Simulation summary

r2SCAN+rVV10 run on vanadium(IV) selenide (P-3m1) (remark: doubtful: it includes the strain energy of another functional's geometry) finished: ΔEf = -0.8 eV/atom